## B2 SrCd, In replacing Cd (In<sub>Cd</sub>), 6.25% In
DFT (PBEsol) results
N(E) within ~0.4 eV of E<sub>F</sub>: 0.703 states/eV per atom